With r2SCAN, we obtain for the (111) surface of LaOs2B2 (Fddd) (ending in La over B) an azimuthally averaged tensile surface stress of 2.1 N/m.
With r2SCAN, we obtain for Nd4MgIr (110) (F-43m, no. 216) (top layer Mg, then Ir, 5 Nd and Nd6Mg2Ir2) a WF of 3.03 eV.